SrAlGeO3(BO3) [P-3] / DFT-HSE06 / computed least direct gap: 5.66 eV
GeHfPt [Pnma] / DFT-r2SCAN / density: 14.71 g/cm³ / cohesive energy: 6.27 eV/atom / states at Fermi level: 0.05 per eV per atom